Simulation summary

formula & symmetry & functional & remark & LO phonon frequency at Γ [cm^-1] \\
\hline
WCaO4 & I41/a & HSEsol & the highest of several in any direction & 931 \\